DFT results

According to HSE06 on r2SCAN geometries, an O atom (bonded to 1 In and 2 Ga; 2.74 Å from the defect) at an O vacancy holding one H (charge +1; as H on metal; the missing O was bonded to 2 Ga and 1 Zn; nearest metals Ga at 1.8 Å, Zn at 2.0 Å, Ga at 2.7 Å, Zn at 3.1 Å and Zn at 3.6 Å) in low-density a-InGaZnO4 (ρ = 5.24 g/cm³) (remark: such values missed their lab check; a learned potential made the glass) has a NQCC C_Q for ¹⁷O of 5.33 MHz.